Calculated properties

hexagonal BaI<sub>2</sub> (barium iodide) in P-62m by HSE06@PBE => theoretical band gap E<sub>g</sub> 3.95 eV